DFT results

We ran DFT (r2SCAN) on Sr$_5$Si$_2$N$_6$ in C2/c and found that its highest phonon frequency is 888 cm-1, its highest longitudinal phonon frequency at gamma is 888 cm-1, its mean phonon frequency is 346 cm-1, its Debye temperature of the mean phonon frequency is 664 K, its widest phonon gap is 37 cm-1 and its zero point energy is 64.3 meV/atom.
When mobile holes (h⁺) in ordered Na$_{0.5}$Li$_{0.5}$YF$_4$ in Cmcm is calculated with HSE06 + spin-orbit coupling, the Seebeck coefficient at 900 K (doping 1e+18 per cm³) is 869 μV/K, the Seebeck coefficient at 900 K (doping 1e+19 per cm³) is 671 μV/K, the Seebeck coefficient at 900 K (doping 1e+20 per cm³) is 473 μV/K and the Seebeck coefficient at 900 K (doping 1e+21 per cm³) is 278 μV/K.
When LuKO$_2$ in R$\bar{3}$m is calculated with DFT (r2SCAN), the rms displacement along one axis at 298 K (K) is 0.102 Å, the rms displacement along one axis at 298 K (Lu) is 0.064 Å and the rms displacement along one axis at 298 K (O) is 0.076 Å.
We ran DFT (r2SCAN) on PdZnBi$_2$O$_6$ in R3 and found that its spontaneous polarisation is 82.7 μC/cm², its switching barrier upper bound is 73.5 meV/atom, its polar well depth upper bound is 2.5 meV/atom, its ideal switching field upper bound is 46.4 MV/cm and its non-polar reference's energy above the crystal is 2.5 meV/atom.